Calculated properties

dried amorphous SiO2, with strained, exposed Si and 1.4 free OH per nm², C atom (in C6H15O3Si; bonded to 3 H and C; one of 3 alike) of reacted Si(OEt)4 (split into C6H15O3Si (on O) and C2H5O (on Si)), coverage 0.69 per nm² by r2SCAN ΔSCF on r2SCAN+rVV10 geometries (remark: not checked against measurements; one small patch, and a learned potential made the glass; the surface is metastable, as it has a lower form; other products may be lower) → core-level C 1s binding-energy shift (relative to C bonded to 3 H and C in gaseous Si(OEt)4) 0.23 eV, initial-state part of the C 1s shift (relative to C bonded to 3 H and C in gaseous Si(OEt)4) 0.81 eV, final-state (screening) part of the C 1s shift (relative to C bonded to 3 H and C in gaseous Si(OEt)4) -0.58 eV
4H-carborundum, pair made of carbon-site oxygen and a carbon-site vacancy, 4H polytype, charge +2, on the C site with 4 Si at 1.89 Å and the C site with 4 Si at 1.88 to 1.90 Å, atom: C with 4 Si at 1.85 to 1.92 Å, 3.0 Å from the defect by r2SCAN ΔSCF (remark: such values missed their lab check) → ΔEB(C 1s) relative to the same site in the perfect lattice 1.06 eV, ΔEB(C 1s) relative to the perfect-crystal C site average 1.03 eV, initial-state C 1s binding-energy shift with respect to the corresponding site in the pristine crystal 1.15 eV, core-hole screening component of the carbon 1s XPS chemical shift vs. the same crystallographic site in the defect-free crystal -0.09 eV
hydroxylated wurtzite ZnO(0001) (5.6 bridging OH/nm²), C atom (in C2H5O; bonded to 3 H and C) of reacted EtOH (split into C2H5O (on Zn) and H (on O)), surface coverage 0.92 nm⁻² by PBEsol ΔSCF on r2SCAN+rVV10 geometries (remark: not checked against measurements; the slab has an unscreened polarization field; other products may be lower) → core-level C 1s binding-energy shift (relative to C bonded to 3 H and C in gaseous EtOH) -2.54 eV
bare TiN(100), C atom (bonded to 2 H and 2 C; one of 2 alike) of intact adsorbed BuNH2, coverage 0.86 per nm² by RPBE ΔSCF on r2SCAN+rVV10 geometries (remark: not checked against measurements; the hole is probably overscreened in this small cell) → core-level C 1s binding-energy shift (relative to C bonded to 2 H and 2 C in gaseous BuNH2, 1.52 and 1.52 Å from its heavy neighbours, after adding the adsorbate-free surface's work function) -1.48 eV
ZrO2(-111) (monoclinic, hydroxylated, bridging OH at 4.5 nm⁻²), C atom (in C6H18N3Zr; bonded to 3 H and N; one of 6 alike) of the adsorbed product of the step O-H* + Zr(NMe2)4 → O-Zr(NMe2)3* + HNMe2, surface coverage 0.75 nm⁻² by r2SCAN ΔSCF on r2SCAN+rVV10 geometries (remark: not checked against measurements; the product may have lower forms) → core-level shift (CLS) of C 1s relative to C with 3 H and one N as bonded neighbours in the isolated Zr(NMe2)4 molecule -0.88 eV, initial-state effect on the C 1s XPS shift from C bound to 3 H and N in the free Zr(NMe2)4 molecule 0.27 eV, final-state (screening) part of the C 1s shift (relative to C bonded to 3 H and N in gaseous Zr(NMe2)4) -1.15 eV
pristine monoclinic HfO2(-111), C atom (bonded to H, N and C; one of 2 alike) of intact adsorbed pyridine, surface coverage 0.76 nm⁻² by HSE06 ΔSCF on r2SCAN+rVV10 geometries (remark: not checked against measurements) → core-level C 1s binding-energy shift (relative to C bonded to H, N and C in gaseous pyridine) 0.15 eV
bare (001) surface of C54-TiSi2, C atom (bonded to 2 H, C and Ga; one of 2 alike) of intact adsorbed GaEt3, surface coverage 0.64 nm⁻² by r2SCAN ΔSCF on r2SCAN+rVV10 geometries (remark: not checked against measurements; the thin slab distorts; the surface is metastable, as it has a lower form; at best metastable, as a reacted form is lower) → core-level C 1s binding-energy shift (relative to C bonded to 2 H, C and Ga in gaseous GaEt3, after adding the adsorbate-free surface's work function) -1.90 eV, initial-state part of the C 1s shift (relative to C bonded to 2 H, C and Ga in gaseous GaEt3, after adding the adsorbate-free surface's work function) 0.09 eV, final-state (screening) part of the C 1s shift (relative to C bonded to 2 H, C and Ga in gaseous GaEt3, after adding the adsorbate-free surface's work function) -1.99 eV
bare, unpassivated (110) RuAl, C atom (in CH3; bonded to 3 H, and to 2 Ru and Al of the surface) of reacted ZnMe2 (split into CH3Zn (on Ru) and CH3 (on Al and Ru)), surface coverage 1.00 nm⁻² by PBEsol ΔSCF on r2SCAN+rVV10 geometries (remark: not checked against measurements; other products may be lower) → core-level C 1s binding-energy shift (relative to C bonded to 3 H and Zn in gaseous ZnMe2, after adding the adsorbate-free surface's work function) -0.74 eV
O-precovered Ru(0001) (0.25 ML, hcp sites, 2×2), C atom (bonded to 3 H and Si; C-Si 1.89 Å; one of 2 alike) of intact adsorbed SiMe3(NHSiMe3), surface coverage 0.99 nm⁻² by r2SCAN ΔSCF on r2SCAN+rVV10 geometries (remark: not checked against measurements) → core-level C 1s binding-energy shift (relative to C bonded to 3 H and Si in gaseous SiMe3(NHSiMe3), after adding the adsorbate-free surface's work function) -0.92 eV, initial-state part of the C 1s shift (relative to C bonded to 3 H and Si in gaseous SiMe3(NHSiMe3), after adding the adsorbate-free surface's work function) 1.54 eV, final-state (screening) part of the C 1s shift (relative to C bonded to 3 H and Si in gaseous SiMe3(NHSiMe3), after adding the adsorbate-free surface's work function) -2.46 eV
Mo(110) with one threefold-site O atom per two top-layer Mo atoms (2×1 periodicity), C atom (bonded to 2 H, C and S) of intact adsorbed EtSH, surface coverage 0.89 nm⁻² by r2SCAN ΔSCF on r2SCAN+rVV10 geometries (remark: not checked against measurements; at best metastable, as a reacted form is lower) → core-level C 1s binding-energy shift (relative to C bonded to 2 H, C and S in gaseous EtSH, after adding the adsorbate-free surface's work function) -1.00 eV, initial-state part of the C 1s shift (relative to C bonded to 2 H, C and S in gaseous EtSH, after adding the adsorbate-free surface's work function) 1.63 eV, final-state (screening) part of the C 1s shift (relative to C bonded to 2 H, C and S in gaseous EtSH, after adding the adsorbate-free surface's work function) -2.63 eV
hydroxylated α-Al2O3(0001) surface with 15.3 bridging OH groups per nm², C atom (in C13H17HfO; bonded to 3 H and O) of the adsorbed product of the step O-H* + Hf(MeCp)2Me(OMe) → O-Hf(MeCp)2(OMe)* + CH4, surface coverage 0.73 nm⁻² by PBEsol ΔSCF on r2SCAN+rVV10 geometries (remark: not checked against measurements; the product may have lower forms) → core-level C 1s binding-energy shift (relative to C bonded to 3 H and O in gaseous Hf(MeCp)2Me(OMe)) -1.25 eV
β-Si3N4(0001) (6.0 NH2/nm², 6.0 NH/nm²), C atom (in CH3AlCl; bonded to 3 H and Al) of the adsorbed product of the step N-H* + AlMe2Cl → N-AlMeCl* + CH4, surface coverage 0.67 nm⁻² by PBEsol ΔSCF on r2SCAN+rVV10 geometries (remark: not checked against measurements; the product may have lower forms) → ΔBE(C 1s) vs. C bonded to 3 H and Al in AlMe2Cl(g) -2.56 eV
bare Al(111), C atom (bonded to 2 C and O, and to Al of the surface) of intact adsorbed acetylacetone (enol), coverage 0.91 per nm² by RPBE ΔSCF on r2SCAN+rVV10 geometries (remark: not checked against measurements) → core-level C 1s binding-energy shift (relative to C bonded to O and 2 C in gaseous Hacac, 1.31, 1.38 and 1.49 Å from its heavy neighbours, after adding the adsorbate-free surface's work function) -3.22 eV
bare Rh(111) slab, C atom (bonded to H, O and 2 C) of intact adsorbed AlMe2(OiPr), surface coverage 1.01 nm⁻² by PBEsol ΔSCF on r2SCAN+rVV10 geometries (remark: not checked against measurements; partly dissociated, with a bond stretched by over 18%; at best metastable, as a reacted form is lower) → core-level C 1s binding-energy shift (relative to C bonded to H, O and 2 C in gaseous AlMe2(OiPr), after adding the adsorbate-free surface's work function) -0.78 eV
bare, unpassivated (10-10) AlN, C atom (bonded to 2 O, and to N of the surface) of intact adsorbed CO2, surface coverage 1.08 nm⁻² by r2SCAN ΔSCF on r2SCAN+rVV10 geometries (remark: not checked against measurements; less sure, as electrons probably drifted into a level that the hole pulls down) → C 1s chemical shift referenced to the carbon atom bonded to 2 O in the free CO2 molecule -3.43 eV, C 1s final-state shift (screening part only) vs. C bonded to 2 O in CO2(g) -3.22 eV
nitrided SiO2 on the 4H-SiC{0001} faces, C atom (bonded to 2 H at 1.08 to 1.10 Å and 2 Si at 1.94 to 1.98 Å; bonded to the added H; 0.7 Å into the amorphous SiO2 from the interface at the Si face (0001) of 4H-SiC) at interstitial H (charge +1; 1.6 Å into the amorphous SiO2 from the interface at the Si face (0001) of 4H-SiC) in a stack by r2SCAN ΔSCF on HSE06 geometries (remark: atoms' shifts narrowly missed their lab check; one small model of the interface; includes this model's interface dipole) → EB(C 1s) − ⟨EB⟩(C 1s inside defect-free 4H-SiC) 0.92 eV